Computed values

Formula & Space group & Case & Functional & Computed bandgap [eV] \\
\hline
TaMn4Cr & Amm2 & - & PBEsol & 0.00 \\
YFeF$_6$ & No. 225 & - & r2SCAN+rVV10 & 2.84 \\
Sc$_4$GeO$_8$ & No. 12 & - & vdW-DF3-opt2 & 3.35 \\
Zn2Hg2SSe3 & Cm & - & HSE06 & 0.69 \\
Sr2Zn3O5 & Immm & (010) surface, 6.3 Å film & HSE06 & 2.63 \\
ScCoRhSn & No. 47 & - & PBEsol & 0.00 \\
Nb$_5$W$_3$ (110) & No. 123 & slab thickness = 4.5 Å & rev-vdW-DF2 & 0.00 \\
NbCuSn & No. 62 & - & HSEsol+SOC & 0.00 \\